DFT results

DFT-PBEsol gives a (001) film of HfZrO4 (about 7 Å thick ({100} on the underlying tetragonal axes), with S for the outermost O) an average nearest-neighbor distance of 2.171 Å, a geometric thickness (center to center of the outermost atoms) of 7.377 Å and a substituent–host nearest-neighbor distance in the film of 2.525 Å.
DFT-r2SCAN gives the (100) surface of Sr2ZrTiO6 in I4/m (11.2 Å film) a surface energy σ of 1.19 J/m^2.
rev-vdW-DF2 gives the (100) surface of orthorhombic platinum monosilicide (8.4 Å film) a WF of 5.14 eV. In experiments on PtSi (Pnma), the work function is 5.4 eV (300 K).
PET-OMat-S (machine-learned potential) gives zirconium tantalum carbide (ZrTa5C6) in P-3m1 a second-order elastic constant C44 of 215.0 GPa and a Poisson's ratio from the Hill-averaged bulk and shear moduli of 0.241.
DFT-PBEsol gives ordered SrTi0.5Hf0.5O3 in I4/m an orientationally averaged electronic relative permittivity ε_r,∞ of 5.251, a directionally averaged long-wavelength refractive index of 2.291 and a n_e − n_o of 0.020.
DFT-PBEsol gives a neutral Bi-site vacancy (VBi) in R-phase bismuth iron oxide (30-atom cell) an average outward displacement of the defect's nearest neighbors of 0.255 Å and a greatest distance moved by any host atom of 0.307 Å.
SevenNet-l3i5+D3(BJ) (machine-learned potential) gives Bi2NbO14SbY4 in C2/m (remark: doubtful: the cell and its end members may not have kept one structure) an energy of mixing ΔE_mix (reference states: Y2BiSbO7 and Y2BiNbO7, both in space group Imma) of -0.252 meV/atom.
PBE+D3(BJ) predicts that CeI2LaTe in R3m has a density of states N(E) averaged over approximately E_F ± 0.2 eV of 1.459 states/eV per atom, a near-E_F spin polarization of 67.14 % and a maximum local spin moment of 1.048 μ_B.